According to LAK on r2SCAN geometries, an O atom (bonded to 2 Ga and 1 Zn; 3.57 Å from the defect) at an O vacancy (charge 0; the missing O was bonded to 1 Ga and 2 Zn; nearest metals Ga at 1.5 Å, Zn at 1.7 Å, Zn at 1.9 Å, Ga at 2.7 Å and Ga at 2.7 Å) in a-InGaZnO4 model prepared by cooling at 270 K/ps (remark: such values missed their lab check; a learned potential made the glass; includes a lasting rearrangement of the glass) has a quadrupole coupling C_Q of ¹⁷O of 5.43 MHz.